Computed values

* Ag7AuHf2 [No. 38]: DFT (PBEsol) (remark: doubtful: it relaxed to a cell whose proportions differ from the given one's by over 8%) N(E) within ~0.4 eV of EF 0.511 states/eV per atom, ΔE_mix vs. I4/mmm HfAu4 and I4/mmm HfAg4 14.66 meV atom⁻¹
* Cu11LaNi [No. 2]: r²SCAN+rVV10 N(E) within ~0.4 eV of EF 0.359 states/eV per atom
* HfMoN4Ti2 [No. 164]: r2SCAN meta-GGA N(E) within ~0.4 eV of EF 0.448 states/eV per atom
* Hf2Se10V2Zr [No. 12], P at the Se position (next to 2 Hf and 1 V), dopant: P, 5%: r2SCAN meta-GGA (remark: doubtful: the cells may differ in a second way, such as a distortion that only some of them made, so their differences needn't come from the stated change) N(E) within ~0.4 eV of EF 0.346 states/eV per atom, spin polarisation in the vicinity of the Fermi level 51.84 %, total spin magnetic moment of the cell 3.85 Bohr magnetons
* B2Ta [No. 164], Rh at the Ta position, 1 in every 18 substituted: mBEEF N(E) within ~0.4 eV of EF 0.261 states/eV per atom
* AlTi7 [No. 225], Si at the Al position, 1 in every 4 substituted: r2SCAN meta-GGA N(E) within ~0.4 eV of EF 1.362 states/eV per atom
* Sn7Ti10 [No. 162], Zr at the Ti position (14-fold site), 1 in every 20 substituted: r²SCAN+SOC N(E) within ~0.4 eV of EF 0.814 states/eV per atom
* ordered Sc3Ga0.25Al0.75 [No. 123], neutral Sc vacancy defect (site 5 of 5), simulation box of 32 atoms: r²SCAN+SOC N(E) within ~0.4 eV of EF 1.236 states/eV per atom
* TaNb2W3C3 [P3m1], neutral Nb-on-Ta antisite, 36-atom cell: r2SCAN meta-GGA N(E) within ~0.4 eV of EF 0.350 states/eV per atom
* FeIrSi2Y [No. 119], Al at the Fe position, 1 in every 5 substituted: HSE06 hybrid DFT N(E) within ~0.4 eV of EF 0.286 states/eV per atom
* AgCl6Na2Pb [No. 146], Ca at the Na position (site 1 of 2), 1 in every 8 substituted: r²SCAN+SOC N(E) within ~0.4 eV of EF 0.288 states/eV per atom
* Li8NbO6 [R-3], S substituting for O, 16.7% S: WC (remark: doubtful: a missing or small moment may come from starting with too little spin, or none) N(E) within ~0.4 eV of EF 0.331 states/eV per atom